First-principles data

r2SCAN+rVV10 run on Si-terminated bare CoSi₂(111) surface (outermost trilayer Si-Co-Si), surface Si atom (bonded to 3 Co and 2 Si, and to N of the adsorbate; 0.1 Å above the adsorbate-free surface's top heavy atom) beside reacted SiH3(NMe2) (split into C2H8NSi (on Co and Si) and H (on Co and Si)), adsorbate coverage of 0.91 per nm² (remark: other products may be lower) finished: shortest Si-Co bond distance = 2.27 Å, max. Si-Co bond distance = 2.31 Å, smallest bonded Si–Si distance = 2.59 Å, longest Si–Si bond length = 2.60 Å, r(Si_surf–N_ads) = 1.94 Å